Computed values

substitutional Si at the Rh site 4.3 Å below the Al/Rh-terminated RhAl(110) surface | r2SCAN+rVV10 on rescaled rev-vdW-DF2 geometries (remark: the same calculation in rev-vdW-DF2 missed its lab check on pure metals) | ΔE_sub (Si from Si(s), Rh to Rh(s)): 3.75 eV
reaction [Ti(OH)4(H2O)2] + C6H9N3O2 ⇌ [Ti(C6H8N3O2)(OH)3] + 3 H2O in aqueous solution, ligand, in any protonation state: L-histidinate | LC-ωPBE-D3(BJ)/SMD//B3LYP-D4 with no outer waters (remark: not checked against measurements, and ωB97M-V/SMD's mean absolute error on binding constants is 8.1 log units) | common logarithm of the reaction equilibrium constant at 25 °C: 15.6
indium zinc oxide (amorphous, 1 In per 3 Zn), O atom (of a hydroxyl; neighbours Zn at 1.97 Å (which has 5 O), In at 2.10 Å (6 O); H at 1.011 Å; 1.01 Å from the defect) at interstitial H (charge +1; as a hydroxyl; nearest metals Zn at 2.3 Å, In at 2.5 Å, Zn at 2.7 Å, Zn at 2.7 Å and Zn at 2.8 Å), 1 eV smearing, energy calibration from the experimental ZnO peak position | r2SCAN with a full core hole (remark: not checked against measurements; a learned potential made the glass; includes a lasting rearrangement of the glass) | X-ray absorption cross section at the single peak of the oxygen K edge: 1.48 Mb
vacant O site in amorphous Ga–Zn oxide (Ga:Zn = 2:1), site-averaged value | HSE06 (relaxed in HSE06) (remark: a learned potential made the glass; not checked against measurements; the RPA puts such levels lower in energy) | trap depth Ec − Et (2+/0): 0.51 eV | E_CBM − ε(+2/0), with any energy-lowering hop made in each charge state: 0.37 eV | depth of the +2/0 charge-transition level below the conduction-band minimum, same site for both charge states: 0.57 eV
gaseous Zn(CH2SiMe3)Cl, name: chloro(trimethylsilylmethyl)zinc | r2SCAN-D4//ωB97X-D3(BJ) (remark: not checked against measurements) | adiabatic ionisation energy: 8.87 eV | adiabatic electron affinity: 0.46 eV | vertical photodetachment energy of the anion: 1.52 eV
free-standing rs-MgO(100) (bulk space group Fm-3m, thickness of 8 cation layers), 2 by 2 cell, each surface having taken up 4 HF for every 35 Å² | one-shot HSE06 on r2SCAN+rVV10 orbitals and geometries (remark: this method missed its lab check; it may have no barrier to the lower form; sensitive to the arrangement of H; only metastable; the k-mesh can miss a band edge) | E_vac − E_VBM(bulk) on the side with the higher vacuum level: 9.50 eV | bulk-referenced IP of the surface with the lower vacuum energy: 7.13 eV
gas-phase reaction AlI2 → AlI + I | PBE0-D3(BJ) | R(Al-I_LG) in the reactant, LG = leaving group: 2.493 angstrom | Wiberg-Mayer bond order to the leaving group (total): 1.17 | inverse compliance constant of the breaking bond: 149 N/m | Bader charge of the leaving ligand in the reactant: -0.71 e | vertical electronic dissociation energy (unrelaxed fragments): 208 kJ/mol
clean tungsten (110) surface, ordered monolayer of the amine C10H6F17N (R-NH2 → RNH2*, R = 1H,1H,2H,2H-perfluorodecyl), packing density 2.83 molecules/nm², 1 per supercell | r2SCAN+rVV10 on rev-vdW-DF2 geometries (remark: this kind of calculation missed its lab check; such changes were mostly too negative) | work function change upon coating: -1.48 eV
gas-phase dissociation SH(OMe) → SH + OCH3 | r2SCAN-D4//ωB97X-D3(BJ) (remark: not checked against measurements) | energy required to break the bond at T = 0 K: 2.30 eV
InSb, point defect C_In | DD-RSH-CAM (remark: a lower state may be missing; this method missed its lab check) | highest stable charge state: 1 e | minimum stable charge q_min: 0.00 e
amorphous In-Ga-Zn oxide (In:Ga:Zn = 4:2:3), O atom (bonded to 2 In and 2 Ga at 1.85 to 2.29 Å), defect-free, quenched sample 4 | HSE06 on r2SCAN geometries (remark: such values missed their lab check; a learned potential made the glass) | C_Q (e²qQ/h) of ¹⁷O: 3.04 MHz
gas-phase abstraction Ru(cymene)(chd) + H → Ru(cyclo[C(CH(CH2)(CH3))CHCHC(CH3)CHCH])(chd) + H2, chd: 1,3-cyclohexadiene, cymene: p-cymene | PBE0-D3(BJ)//ωB97X-D3(BJ) (remark: the same calculation in ωB97M-V missed its lab check on transition metals' reaction enthalpies) | ΔH_rxn at 298 K: -7.0 kJ/mol
amorphous HfO2 with 6.7 OH/nm², reaction [C6H6N]* + Ru(tmm)(CO)3 → [C6H6N]Ru(tmm)(CO)2* + CO (Ru(tmm)(CO)3 = tricarbonyl(trimethylenemethane)ruthenium) at a full inhibitor layer of aniline (bound by aniline + OH* → C6H6N* + H2O; 4.2 per nm²), less one molecule per cell,, supercell area of 1.19 nm² | ωB97M-V//r2SCAN+rVV10 (remark: not checked against measurements; from a constrained structure, not a true saddle; one patch of a glass that a learned potential made) | TS energy relative to separated reactants: 1.70 eV | barrier height measured from the adsorbed state: 2.39 eV
amorphous Si3N4 with 4.3 NH2 and 4.3 NH per nm², reaction N-H* + HfCp(NMe2)3 → N-Hf(C5H5)(NMe2)2* + HNMe2 (HfCp(NMe2)3 = (cyclopentadienyl)tris(dimethylamido)hafnium) at a full inhibitor layer of CF3COOH (bound by CF3COOH + NH2* → C2O2F3* + NH3; 3.4 per nm²), less one molecule per cell,, 1.16 nm² cell | r2SCAN+rVV10 (remark: not checked against measurements; its edge-sharing tetrahedra may be unusually reactive; one patch of a glass that a learned potential made; the slab has a lower form) | reaction energy with the products still adsorbed, referenced to the separated reactants: 0.41 eV | ΔE, separated reactants → separated products: -0.08 eV
the gas-phase dissociative electron attachment e⁻ + SnH2Et2 → SnH2Et + C2H5⁻ | ωB97M-V//ωB97X-D3(BJ) (remark: not checked against measurements) | minimum energy thermochemically required for the reaction at 0 K: 2.97 eV
an O vacancy near the interface of amorphous Al2O3 on amorphous SiO2, 2.1 Å into the amorphous Al2O3 from interface 2, at a site bonded to 3 Al | hybrid DFT (HSE06) (remark: one site in one model; this method missed its lab check) | spacing of the (q/q−1) and (q+1/q) charge transition levels, U_eff = ε(q/q−1) − ε(q+1/q), at q = -1: -0.02 eV